Calculated properties

When orthorhombic CuAg2SbSe4 (space group Pmm2) is calculated with DFT-LDA (remark: doubtful: it includes the strain energy of another functional's geometry), the total energy with respect to the I-42m-ordered phase is 54.39 meV per atom. We ran HSEsol on NaLi2AgI4 (space group Aem2) (remark: doubtful: it includes the strain energy of another functional's geometry) and found that its total energy with respect to the I-42m-ordered phase is -0.648 meV per atom. We ran BEEF-vdW on orthorhombic palladium tin phosphide PdSn3P4 (space group Amm2) (remark: doubtful: it includes the strain energy of another functional's geometry) and found that its total energy with respect to the I-42m-ordered phase is 34.42 meV per atom. When monoclinic silver mercury indium selenide AgHg2InSe4 (space group C2) is calculated with GAM, the total energy with respect to the I-42m-ordered phase is 3.239 meV per atom. When orthorhombic silver cadmium gallium oxide AgCd2GaO4 (space group Aem2) is calculated with DFT (PBEsol), the total energy with respect to the I-42m-ordered phase is 24.53 meV per atom. We ran WC on monoclinic AZTS (space group C2) and found that its total energy with respect to the I-42m-ordered phase is -16.72 meV per atom. We ran DFT-LDA on orthorhombic zinc copper gallium selenide Zn2CuGaSe4 (space group Pmm2) and found that its total energy with respect to the I-42m-ordered phase is 40.36 meV per atom. When orthorhombic magnesium gold indium sulfide Mg2AuInS4 (space group Amm2) is calculated with hybrid DFT (HSE06) (remark: doubtful: it includes the strain energy of another functional's geometry), the total energy with respect to the I-42m-ordered phase is 58.72 meV per atom. We ran HSEsol on monoclinic mercury zinc telluride Hg3ZnTe4 (space group Pc) (remark: doubtful: it includes the strain energy of another functional's geometry) and found that its total energy with respect to the I-42m-ordered phase is 3.432 meV per atom. When orthorhombic lithium zinc scandium oxide LiZn2ScO4 (space group Ama2) is calculated with DFT (r2SCAN), the total energy with respect to the I-42m-ordered phase is 17.55 meV per atom. We ran hybrid DFT (HSE06) on tetragonal indium aluminum selenide In2AlSe4 (space group P-42c) (remark: doubtful: it includes the strain energy of another functional's geometry) and found that its total energy with respect to the I-42m-ordered phase is 30.63 meV per atom. When monoclinic Cu3AsS4 (space group Pc) is calculated with hybrid DFT (HSE06) (remark: doubtful: it includes the strain energy of another functional's geometry), the total energy with respect to the I-42m-ordered phase is 156.1 meV per atom. When orthorhombic beryllium zinc lead arsenide BeZnPb2As4 (space group Ama2) is calculated with MS1 (remark: doubtful: it includes the strain energy of another functional's geometry), the total energy with respect to the I-42m-ordered phase is 14.62 meV per atom. We ran DFT (PBEsol) on orthorhombic HgBeGe2As4 (space group Aem2) and found that its total energy with respect to the I-42m-ordered phase is 12.21 meV per atom. When orthorhombic silver copper gallium telluride AgCu2GaTe4 (space group Pmm2) is calculated with PET-OMat-S (machine-learned potential), the total energy with respect to the I-42m-ordered phase is 5.994 meV per atom. When orthorhombic silver mercury tin telluride Ag2HgSnTe4 (space group Amm2) is calculated with PBEsol+D3(BJ) (remark: doubtful: it includes the strain energy of another functional's geometry), the total energy with respect to the I-42m-ordered phase is 34.36 meV per atom. When Mg2CuScS4 (space group Amm2) is calculated with optB88-vdW (remark: doubtful: it includes the strain energy of another functional's geometry), the total energy with respect to the I-42m-ordered phase is 52.85 meV per atom. We ran DFT (PBEsol) on monoclinic ZnCu2GeTe4 (space group C2) and found that its total energy with respect to the I-42m-ordered phase is -2.167 meV per atom. We ran HSEsol on AgCd2AlS4 (space group Aem2) (remark: doubtful: it includes the strain energy of another functional's geometry) and found that its total energy with respect to the I-42m-ordered phase is 40.27 meV per atom. We ran hybrid DFT (HSE06) on orthorhombic silver cadmium tin selenide Ag2CdSnSe4 (space group Aem2) (remark: doubtful: it includes the strain energy of another functional's geometry) and found that its total energy with respect to the I-42m-ordered phase is 86.24 meV per atom. When monoclinic Ni3GeS4 (space group Pc) is calculated with hybrid DFT (HSE06) (remark: doubtful: it includes the strain energy of another functional's geometry), the total energy with respect to the I-42m-ordered phase is -47.24 meV per atom. We ran DFT-LDA on tetragonal Cu2BeSiS4 (space group I-4) and found that its total energy with respect to the I-42m-ordered phase is -32.40 meV per atom. We ran TM on orthorhombic Cu2MgGeTe4 (space group Pmm2) (remark: doubtful: it includes the strain energy of another functional's geometry) and found that its total energy with respect to the I-42m-ordered phase is 24.34 meV per atom. We ran TM on orthorhombic Cu3AsSe4 (space group Pmm2) (remark: doubtful: it includes the strain energy of another functional's geometry) and found that its total energy with respect to the I-42m-ordered phase is 53.62 meV per atom.